crystal; space group; system; method; out-of-plane strain ε⊥ for the (0001) orientation [%]
TiSHCl; R3m, no. 160; -0.8% biaxial strain in the (0001) plane; HSE06+D3; 0.199
Ga3In4As4Sb3; R3m; +2% biaxial strain in the (0001) plane; r2SCAN meta-GGA; -1.005
MoCo3Si4; R3, no. 146; -0.5% biaxial strain in the (0001) plane; r2SCAN meta-GGA; 0.414
SrPd4O8; R-3m, no. 166; -3% biaxial strain in the (0001) plane; r2SCAN meta-GGA; 3.072
Sc3YN2; P63/mmc; -1.2% biaxial strain in the (0001) plane; r2SCAN meta-GGA; 0.432
UCuSn; P63/mmc, no. 194; +2% biaxial strain in the (0001) plane; DFT (PBEsol); -1.778
Ba5Ga5Sn; P-6m2, no. 187; +1.2% biaxial strain in the (0001) plane; r2SCAN meta-GGA; -0.636
W2V2STe7; P3m1, no. 156; +2% biaxial strain in the (0001) plane; r²SCAN+rVV10; -1.005
SbS; P-3m1, no. 164; +0.5% biaxial strain in the (0001) plane; r²SCAN+D3(BJ); -0.809
Zr2IrRu3; R-3m, no. 166; +1.5% biaxial strain in the (0001) plane; r2SCAN meta-GGA; -1.359
RuGaCl6; R-3, no. 148; +1.5% biaxial strain in the (0001) plane; HSE06 hybrid DFT; -1.001
LiVSe2; R3m, no. 160; +1.5% biaxial strain in the (0001) plane; HSE06 hybrid DFT; -0.745